DFT results

At the HSE level, Mg2GeSiN4 (Pmn21, No. 31) shows a calculated smallest direct gap of 3.97 eV and a calculated E_g^SOC of 3.97 eV.